Calculated properties

Fe in I4/mmm (+1.6% uniaxial strain along [100]) was studied in DFT (PBE), where its lattice constant c equals 3.656 Å, its density equals 8.535 g/cm³, its mean distance to the nearest neighbour equals 2.420 Å, its shortest distance from Fe to its first shell of neighbours equals 2.420 Å, its longest distance from Fe to its first shell of neighbours equals 2.513 Å and its mean transverse strain equals -0.264 %. In experiments on unstrained Fe (α (bcc), Im-3m), the density is 7.85 g/cm³.

A 2D sheet of GeBiScTe$_{4}$ was studied in DFT (r2SCAN), where its lowest optical phonon at the zone centre (negative if imaginary) equals 29.40 cm⁻¹.

Within DFT (PBE), H$_{2}$InFeO$_{4}$ in Pm (remark: not the ground state) is found to have a volume of 9.6 Å³/atom.

In4SiO8 in C2/m was studied in SCAN (remark: doubtful), where its hole mass (harmonic mean over directions) equals 6.899 m_e.

Cu$_{2}$Sr$_{2}$SiGe in Pmm2 was studied in DFT (r2SCAN), where its density of states within about 0.2 eV of the Fermi level equals 0.543 states/eV per atom.

AlP in P-6m2 was studied in DFT (r2SCAN), where its density equals 2.905 g/cm³, its mean distance to the nearest neighbour equals 2.550 Å, its lattice constant a equals 3.558 Å, its lattice constant c equals 3.022 Å and its shortest distance from Al to another atom equals 2.550 Å. Experiment gives AlP (sphalerite, F-43m) a density of 2.36 g/cm³ (X-ray density).

NiCoF2Cl2 in Cmmm was studied in DFT (PBE), where its magnetic moment equals 0.17 μB/atom.

defect chalcopyrite Ga$_{2}$ZnTe$_{4}$ was studied in DFT (PBEsol), where its volume equals 29.6 Å³/atom.

the Li-Pt-Au-Cd compound LiPt$_{4}$Au$_{2}$Cd in Pmmm (-1.2% biaxial strain in the (001) plane) was studied in DFT (r2SCAN), where its density of states within about 0.2 eV of the Fermi level equals 0.421 states/eV per atom.

yttrium aluminum oxide (YAlO$_{3}$) in C2/m was studied in MACE-MPA-0+D3(BJ) (machine-learned potential), where its formation energy equals -3.32 eV/atom. As measured, YAlO3 (perovskite, Pnma) has a formation enthalpy of -1813.4 kJ/mol (298 K).

Na3OCl in Pm-3m (on the lattice of Na3OBr) was studied in PBE+D3, where its calculated smallest direct gap equals 1.985 eV.

A 2D sheet of SnGeBi$_{4}$Te$_{8}$ (+3.6% biaxial strain in its plane) was studied in DFT (PBEsol), where its electron effective mass equals 0.10 m_e.

Within DFT (PBE), ordered Hf$_{0.25}$Zr$_{0.75}$S$_{2}$ in I-42m is found to have a hole mass (harmonic mean over directions) of 0.477 m_e.

Within DFT (PBEsol), ordered Hf$_{0.25}$Zr$_{0.75}$O$_{2}$ in I-42m (remark: doubtful: it includes the strain energy of another functional's geometry) is found to have a formation energy of -3.70 eV/atom.

MoTiGe$_{2}$Si$_{2}$ in C2 (+1.2% biaxial strain in the (100) plane) was studied in DFT (PBEsol), where its lattice constant a equals 4.756 Å, its lattice constant b equals 8.472 Å, its lattice constant c equals 4.985 Å, its density equals 6.538 g/cm³, its mean distance to the nearest neighbour equals 2.561 Å and its shortest distance from Ti to its first shell of neighbours equals 2.585 Å.

Within SevenNet-l3i5 (machine-learned potential), the Ni-Cu-Sn compound NiCuSn$_{2}$ in Pmma is found to have a shear modulus (Hill average) of 18.92 GPa and a Young's modulus (Hill average) of 53.16 GPa.